DFT results

cubic AuNiIn [F-43m]
functional: LDA
DOS within ~0.2 eV of EF: 0.635 states/eV per atom
mean Fermi speed: 6.595 10⁵ m/s

In2GaBSb3P [Pmm2]
functional: PBEsol+D3
calculated energy gap: 0.0 eV